{"compound": "the reaction CH3CO* → CH3C* + O* on Al/Cu-terminated η2-CuAl(001) (axes b < c < a)", "method": "RPBE//rev-vdW-DF2", "remark": "not checked against measurements", "ΔE_rxn (species adsorbed separately) [eV]": -0.27}
{"compound": "Al1 As8 Ga7", "space_group": "F-43m", "system": "Sn atom occupying a Ga lattice site, ordered alloy, Wyckoff position 4a, coordinated by 4 As at an average distance of 2.46 Å", "method": "HSE06 hybrid DFT", "remark": "this method missed its lab check", "max. stable charge state q [e]": 1, "lowest stable charge state q [e]": 0.00}
{"compound": "monoclinic hafnium(IV) oxide", "space_group": "P21/c", "system": "Sn atom occupying a Hf lattice site paired with an Y atom occupying a Hf lattice site, charge 0, spin 1/2, about C1 symmetry, nucleus: Hf with 7 O at 2.03 to 2.20 Å, 2.2 Å from the atom with the most spin", "method": "HSE06 hybrid DFT", "remark": "the isotropic part lacks core polarization", "smallest-magnitude principal value of the ¹⁷⁷Hf hyperfine tensor [MHz]": -9.47, "¹⁷⁷Hf principal hyperfine coupling constant (middle by magnitude) [MHz]": -10.1, "¹⁷⁷Hf principal hyperfine coupling constant (largest in magnitude) [MHz]": -11.3}
{"compound": "hydroxylated α-cristobalite SiO2(101) (single silanols, 4.9 OH/nm²)", "system": "band of the antisymmetric N-C stretch of CH3 bonded to N (mixed with the rock of CH3 bonded to N; the 3rd highest in wavenumber of 3 such; one mode per cell) at the reacting site after the step Hf-O-H* + SiH(NMe2)3 → Hf-O-SiH(NMe2)2* + HNMe2 (earlier: HfCl4 binds at O-H and loses Cl as HCl, then H2O replaces the grafted group's Cl with OH, releasing HCl (three times)), 1.6 nm² per periodic cell", "method": "rev-vdW-DF2", "remark": "not checked against measurements; the product may have lower forms", "out-of-plane IR intensity per cell [km/mol]": 24}
{"compound": "bare Si0.5Ge0.5(100), with buckled dimers (p(2×2))", "system": "Cl atom (bonded to Hf; one of 2 alike) of intact adsorbed HfCl4, coverage 0.82 per nm²", "method": "r2SCAN ΔSCF on r2SCAN+rVV10 geometries", "remark": "its lab check passed, but had no case like this; one random arrangement of the alloy; less sure, as electrons probably drifted into a level that the hole pulls down", "EB(Cl 2p3/2) (adsorbate-free surface E_vac = 0, calibrated to one experimental line) [eV]": 203.75}
{"compound": "Sc-doped polar orthorhombic HfO2 (Pca2₁) with Sc on 12.5% of cation sites and charge-compensating vacancies on 3.12% of O sites", "system": "(001) film, -2% biaxial strain, Hf28Sc4O62 SQS cell, homogeneous polarization switching with polar and spacer layers interchanged", "method": "r2SCAN meta-GGA", "remark": "the same calculation in r2SCAN+rVV10 missed its lab check; real films switch at far lower fields", "Ec,int from the path's maximum slope, forward direction [MV/cm]": 12.1, "intrinsic coercive field from the maximum slope of the switching path, backward [MV/cm]": 11.9}
{"compound": "A-lanthanum sesquioxide", "system": "N atom occupying an O lattice site, total magnetic moment 1 μB for q = 0 and 0 μB for q = -1", "method": "HSE06 hybrid DFT", "remark": "the host also self-traps holes; such barriers missed their lab check, and real ones can be far lower", "classical thermal barrier for hole capture from the 1D configuration-coordinate model, starting charge state -1 [eV]": 0.64, "Marcus barrier for hole capture in charge state -1 [eV]": 0.58}
{"compound": "titanium disilicide", "space_group": "Fddd", "system": "Be diffusion by exchange with a vacancy, on the Si sublattice, in a pair with one Si vacancy, cell setting with a < b < c", "method": "optB86b-vdW on r2SCAN geometries", "remark": "the same calculation in r2SCAN missed its lab check", "Ea for diffusion at constant cv [eV]": 0.64}
{"compound": "HCOOH* dissociation to COOH* + H* on CH2CHCHCH2/Mo(110) with 1.8 CH2CHCHCH2 species/nm²", "system": "slab cell with a surface area of 1.12 nm²", "method": "rev-vdW-DF2", "remark": "this method missed its lab check on clean surfaces' barriers; the layer has a lower arrangement that the search missed; the barrier may be too high, as the path starts above the reactants' lowest state; any barrier to entering the layer is left out", "ETS relative to the gas-phase reactant [eV]": -1.30}
{"compound": "monoclinic zirconium(IV) oxide", "system": "Ca atom occupying a Zr lattice site paired with a Cl atom occupying an O lattice site, charge -2, spin 1/2, on the O site with 3 Zr at a mean 2.09 Å, about C1 symmetry, nucleus: Zr with 7 O at 2.06 to 2.29 Å, 5.56 Å from the atom with the most spin", "method": "r2SCAN on HSE06 geometries", "remark": "hardly checked against measurements for such a metal; much of the isotropic part may be the PAW potential's error; the isotropic part is numerically unsure by about 3 MHz; the orbital term is left out, and may be large; the isotropic part lacks core polarization; in a test radical the isotropic part was over 25% off the all-electron value", "⁹¹Zr isotropic hyperfine coupling constant [MHz]": -4.66}
{"compound": "amorphous Ga-Zn mixed oxide with a molar Ga-to-Zn ratio of 1:5", "system": "O atom (neighbours Ga at 1.83 Å (which has 3 O), Zn at 1.99 Å (4 O), Zn at 2.20 Å (5 O), Zn at 2.21 Å (5 O); 2.95 Å from the defect) at an O vacancy with one H 3.4 Å away (charge 0; as H on metal; the missing O was bonded to 1 Ga and 3 Zn; the metals nearest to the vacant site are Ga at 1.6 Å, Zn at 1.9 Å, Zn at 2.4 Å, Zn at 2.5 Å and Zn at 3.3 Å)", "method": "r2SCAN meta-GGA", "remark": "not checked against measurements; a learned potential made the glass; the structure isn't a minimum in HSE06; this form is never the stable one in HSE06", "contact hyperfine parameter for O-17 [MHz]": -39.2, "smallest-magnitude principal value of the ¹⁷O hyperfine tensor [MHz]": -25.7, "intermediate-magnitude principal value of the ¹⁷O hyperfine tensor [MHz]": -25.8, "largest-magnitude principal value of the ¹⁷O hyperfine tensor [MHz]": -66.1}
{"compound": "the gas-phase protolysis Pt(CH3)3Cp + HI → Pt(CH3)2CpI + CH4", "method": "PBE0-D3(BJ)//ωB97X-D3(BJ)", "remark": "the same calculation in ωB97M-V missed its lab check on transition metals' reaction enthalpies", "ΔrH(298 K) [kJ/mol]": -119.2}
{"compound": "a shorted capacitor of tetragonal (P4mm) BaTiO3 (001) on SrO-ended SrRuO3(001) and under SrO-ended SrMoO3(001)", "system": "17 cation planes thick, ending in TiO2, cubic perovskite SrRuO3 and cubic perovskite SrMoO3 strained to fit the film, abrupt single-domain model, polarized away from the top interface", "method": "r2SCAN+rVV10", "remark": "not checked against measurements; sensitive to the k-mesh; sensitive to spin; a band edge is near the Fermi level in r2SCAN+rVV10, so carriers may spill into the film", "out-of-plane electric field E_film (negative if opposed to the polarization P) [MV/cm]": -0.6}
{"compound": "IGZO", "space_group": "R3m", "system": "Fe atom occupying a Zn lattice site, ordered host, defect charge +2, spin moment 4 μB per defect, carrier scattering of phonons omitted, defect density 1E20/cm³, 300 K, single-mode RTA", "method": "PBEsol (partly with r2SCAN force constants) + T-matrix and Boltzmann transport", "remark": "the same calculation in r2SCAN missed its lab check on dopants that give free carriers; the defect's scattering is probably a little low; leaves out scattering by the defect's spin or reorientation; the real, disordered material conducts heat much less well", "phonon mean free path ℓ at which the normalised accumulated κ is 50% [nm]": 210}
{"compound": "the reaction Ir(EtCp)* → Ir(cyclo[C(CH2CH2)CHCHCHCH])* + H* on Ir(100)", "method": "harmonic transition-state theory on rev-vdW-DF2", "remark": "this method missed its lab check on barriers", "log10 k_fwd (s⁻¹) at 200 °C": 6.9, "log10 k_fwd (s⁻¹) at 300 °C": 7.8, "log10 k_fwd (s⁻¹) at 400 °C": 8.4}
{"compound": "gold dialuminide", "space_group": "Fm-3m", "system": "diffusion of interstitial B, at the rate-limiting saddle point for three-dimensional migration, B adjacent to 6 Al and 2 Au, while at equilibrium B replaces one Au and pushes it off its site", "method": "r2SCAN meta-GGA", "remark": "rough, from a coarse k-mesh", "defect relaxation volume [Å³]": 2.3}
{"compound": "amorphous In2O3", "system": "In atom (bonded to 6 O; 3.56 Å from the defect) at an O vacancy (charge +2; the missing O was bonded to 3 In; nearest metals In at 2.3 Å, In at 2.3 Å, In at 2.6 Å, In at 3.0 Å and In at 3.5 Å)", "method": "HSE06 on r2SCAN geometries", "remark": "such values missed their lab check, which had only other elements; a learned potential made the glass; includes a lasting rearrangement of the glass", "indium-115 quadrupolar coupling C_Q [MHz]": 188}
{"compound": "[TiO(C2H4NO2)2(OH)]⁻ in aqueous solution", "system": "distorted octahedral, singlet, ligand bound by 2 amine N and 2 carboxyl O; ligand, in any protonation state: glycinate", "method": "ωB97M-V/SMD//B3LYP-D4 with no outer waters", "IAO-derived charge on the titanium atom [e]": 1.34, "mean intrinsic atomic orbital charge per glycinate ligand [e]": -0.54, "net IAO charge on coordinated hydroxide [e]": -0.49, "oxo ligand charge (IAO) [e]": -0.76, "most positive H atomic charge (IAO) [e]": 0.392}
{"compound": "amorphous SiOₓ with x = 1.5 (modelled as Si44O66)", "system": "reaction Si-O + NH3 → Si-NH2 + H-O of one molecule with one Si-O bond, at one 1.64 Å bond picked for a low transition state, with the attacked Si bonded to 3 O and 1 Si, and the leaving O to 2 Si at an angle of 141° to the bond", "method": "r2SCAN+rVV10", "remark": "this method missed its lab check on reaction energies; the glass is a bond-switching model", "reaction Gibbs energy at 25 °C and 1 bar partial pressure of each gas [eV]": 0.87, "reaction Gibbs energy at 400 °C and 1 bar partial pressure of each gas [eV]": 1.46, "reaction Gibbs energy at 900 °C and 1 bar partial pressure of each gas [eV]": 2.20}
{"compound": "W substituting for Sc at the coincidence interface of Al3Sc(111) with Ti(0001)", "system": "one solute atom per 0.87 nm², matched at 1:4 surface cells, rotated by 0°, Ti strained by -1.6% and -1.6%", "method": "DFT (PBEsol)", "remark": "the same calculation in r2SCAN missed its lab check; an idealized interface, with no sites tried inside the Ti; the conductor would break within itself first", "Rice-Wang embrittlement energy per solute atom, signed negative for embrittlers and positive for cohesion enhancers, solute ending up on the Al3Sc fracture surface [eV]": 0.07}
{"compound": "amorphous Ga2O3", "system": "O atom (bonded to 2 Ga; to 3 Ga without the defect; 1.47 Å from the defect) at interstitial H (charge -1; as a hydroxyl; nearest metals Ga at 2.4 Å, Ga at 2.5 Å, Ga at 2.6 Å, Ga at 2.6 Å and Ga at 2.9 Å)", "method": "LAK on r2SCAN geometries", "remark": "such values missed their lab check; a learned potential made the glass; metals trap two of the electrons; includes a lasting rearrangement of the glass", "¹⁷O quadrupole coupling constant (C_Q) [MHz]": -5.62}
{"compound": "4H-carborundum", "system": "Cl atom occupying a C lattice site paired with a vanadium atom occupying a Si lattice site, on the quasi-cubic site of C and the quasi-cubic site of Si, net spin 3 μB at charge +1 and 2 μB at charge 0", "method": "HISS", "remark": "the spin is unsure", "offset ΔQ of the potential energy curve minima for charge states +1 and 0 [amu^½ Å]": 1.09, "largest atom displacement on changing charge state, +1/0 [Å]": 0.13}
{"compound": "fluorinated anatase TiO2(001) with 4.7 terminal F per nm²", "system": "etch step HBr(g) → Br (on 1 Ti) + H (on 1 O), with the surface's Ti-F formed (HBr splitting its H-Br bond, starting over Ti and O), 1.28 nm² slab cell", "method": "RPBE//r2SCAN+rVV10", "remark": "not checked against measurements", "adsorption energy before reaction (negative if bound) [eV]": 0.09, "reaction energy from the separated reactants to the product [eV]": 0.04}
{"compound": "N diffusing outward at the Pt(111) surface", "system": "surface coverage of 10.6 N atoms per nm², 5 per supercell, most weakly adsorbed atom going from its most favorable site no deeper than 2.15 Å to its most favorable surface site, the rest left on the surface", "method": "RPBE on rescaled rev-vdW-DF2 geometries", "remark": "not checked against measurements", "energy barrier for the entire pathway, neglecting zero-point vibrational energy [eV]": 1.27}